First-principles data

1. MgP2O6 in C2/c: DFT (r2SCAN) electronic dielectric constant 2.49
2. cesium cyanate (CsOCN) in P4mm: DFT (r2SCAN) calculated band gap 4.7 eV
3. NaB5C in I4/mmm: DFT (r2SCAN) (remark: without LO-TO splitting) highest optical phonon frequency at Γ 1361 1/cm
4. AlGaCaAs2 in R3m: r²SCAN+rVV10 magnetization M 0.0 μ_B/atom
5. BeMn4B4 in Immm: PBEsol, Reuss's bound at 300 K PBEsol-calculated K_Reuss at 300 K 252.9 GPa
6. Mg5Ga2Sn in P4/mmm: DFT (r2SCAN) volume-normalized absorption cross-section of a small spherical particle in water, averaged over λ = 700–1350 nm 2.4 μm² per μm³, volume-normalized absorption cross-section of a small spherical particle in water, averaged over λ = 400–700 nm 9.2 μm² per μm³
7. BeHgF4 in I4_1/a, temperature: 300: Boltzmann equation in PET-MAD, on a structure that the potential relaxed and DFT didn't κ_C/(κ_P + κ_C) at 300 K (phonon BTE, ML potential) 16 %, four-phonon scattering rate normalized to the total rate for heat-carrying phonons at 300 K (BTE with MLP force constants) 11 %, MFP below which phonons contribute 50% of κ_lat at 300 K (ML potential, BTE) 6.5 nm
8. LiLaBiSb in P4/nmm: phonons alone in r²SCAN, at 300 K mean free path of conduction electrons at 300 K with the r2SCAN meta-GGA 11.8 nm
9. CsCl-type lithium auride in Pm-3m: DFT (r2SCAN) hyperbolic bandwidth 0.00 eV, CIE 1976 a,b chroma 6, CIE 1976 lightness (L*) 93, color coordinate a* -3, b* component in CIE L*a*b* color space 5, minimum plasma energy over polarizations 7.68 eV
10. strontium disulfide (SrS2) in I4/mcm: DFT (r2SCAN) average volume per atom 24 Å³ per atom
11. InS2H in Pmn2_1: r²SCAN, of the electrons alone, at long wavelengths refractive index n 2.345, double refraction 0.163
12. Al2TiMgLi4 in R-3m: DFT (r2SCAN) formation energy per atom 0.0 eV atom⁻¹
13. Li2Na5P5O16 in Cc: r²SCAN+rVV10 ΔE vs. competing phases 34 meV/atom
14. silver orthophosphate (Ag3PO4) in Pmn2_1: r²SCAN+rVV10 formation energy per atom -1.2 eV atom⁻¹; vs measured: Ag3PO4 (cubic, P-43n): formation enthalpy = -990 kJ/mol (298 K)
15. Li4BN2Cl in R-3m: DFT (r2SCAN) average volume per atom 13 Å³ per atom
16. L12 PbPt3, (1 1 1) face: the study of adsorption in BEEF-vdW (on RPBE's structures) Bayesian error estimate σ for the adsorption energy of hydrogen (BEEF-vdW) 0.10 eV